First-principles data

* free-standing (101) slab of polar orthorhombic (Pca21) HfO2 with 8 cation layers, c as the polar axis, biaxial strain of -1.5%, no adsorbates, positive and negative faces defined by the unrelaxed slab's polarization: r²SCAN+rVV10 (remark: not checked against measurements; the film left that phase as it relaxed, and what it became depends on the search) spacing between cation layers 7 and 8 (counted from the polarization's positive face) 1.668 Å